Calculated properties

| Crystal | Symmetry | System | Method | Remark | Emission bandwidth at 300 K for electron capture by a center of charge 0 [eV] |
|---|---|---|---|---|---|
| tetragonal Ba$_{3}$In$_{2}$O$_{6}$ | I4/mmm | potassium substituting for barium ($\mathrm{K_{Ba}}$), 4e site (0, 0, 0.18) | r²SCAN with HSE06 band edges | further charges may be stable | 0.51 |